Computed values

We ran PET-OMat-S (machine-learned potential) on rhombohedral Sn₂Cd₂SSeTe₂ (R3m, no. 160) (remark: without LO-TO splitting) and found that its highest Γ-point phonon frequency is 168 cm⁻¹.
When rhombohedral CuCo₂Sc₄ (R3̄m, no. 166) is calculated with MACE-MPA-0 (machine-learned potential) (remark: without LO-TO splitting), the highest Γ-point phonon frequency is 199 cm⁻¹.
When orthorhombic SnH₃BrClF (Pnma, no. 62) is calculated with rVV10 (remark: without LO-TO splitting), the highest Γ-point phonon frequency is 1941 cm⁻¹.
When tetragonal TaCs₃Se₄ (I4̄2m, no. 121) is calculated with r2SCAN (remark: without LO-TO splitting), the highest Γ-point phonon frequency is 273 cm⁻¹.
When Pt2Zn4GaSi (P-6m2) is calculated with PET-OMAD-S (machine-learned potential) (remark: without LO-TO splitting), the highest Γ-point phonon frequency is 314 cm⁻¹.
We ran PBEsol on orthorhombic VNi₄Si₃ (Cmm2, no. 35) (remark: without LO-TO splitting) and found that its highest Γ-point phonon frequency is 412 cm⁻¹.
When monoclinic MnAuS₂ (C2/c, no. 15) is calculated with MACE-MPA-0 (machine-learned potential) (remark: without LO-TO splitting), the highest Γ-point phonon frequency is 342 cm⁻¹.
We ran PBEsol on orthorhombic Al₄CuNiCo₂ (Amm2, no. 38) (remark: without LO-TO splitting) and found that its highest Γ-point phonon frequency is 382 cm⁻¹.
We ran PET-OMat-S (machine-learned potential) on TaVNi4 (Pmmn) (remark: without LO-TO splitting) and found that its highest Γ-point phonon frequency is 298 cm⁻¹.
When trigonal Y₂STeH₂ (P3̄m1, no. 164) is calculated with SevenNet-l3i5 (machine-learned potential) (remark: without LO-TO splitting), the highest Γ-point phonon frequency is 1281 cm⁻¹.
When rhombohedral CoRu₇ (R3̄m, no. 166) is calculated with SevenNet-0 (machine-learned potential) (remark: without LO-TO splitting), the highest Γ-point phonon frequency is 203 cm⁻¹.
When cubic CdUCa₂O₆ (Fm3̄m, no. 225) is calculated with PBEsol (remark: without LO-TO splitting), the highest Γ-point phonon frequency is 813 cm⁻¹.